LDA run on single-layer α-In2Se3-structured Ga2Se2Te with atomic planes Se/Ga/Se/Ga/Te from the bottom up, relaxation started from the polar configuration with the tetrahedral metal site below the octahedral one (remark: not checked against measurements; rough, as the gap is nearly or fully closed) finished: thickness between the outermost atomic planes = 6.38 angstrom, zX,mid − (zM1 + zM2)/2 = 0.405 angstrom, perpendicular 2D polarization P⊥ (positive from bottom to top) = -6.15 pC/m, voltage of the top-side vacuum with respect to the bottom-side vacuum = -0.694 V
PBEsol run on AlGaSe2Te in a single α-In2Se3-type layer with bottom-up stacking Se, Al, Te, Ga, Se, relaxation started from the polar configuration with the tetrahedral metal site below the octahedral one (remark: not checked against measurements; rough, as the gap is nearly or fully closed; the polar form is unstable; another form is lower than the polar one) finished: thickness between the outermost atomic planes = 6.73 angstrom, zX,mid − (zM1 + zM2)/2 = 0.340 angstrom, perpendicular 2D polarization P⊥ (positive from bottom to top) = -9.66 pC/m, voltage of the top-side vacuum with respect to the bottom-side vacuum = -1.091 V